Calculated properties

compound  symmetry  method  result
SnSi3C4  Amm2  r²SCAN  electron effective mass m* 0.29 m0
Ga6Au2Gd2Si3  I4mm  PBE+U  formation enthalpy -0.31 eV atom⁻¹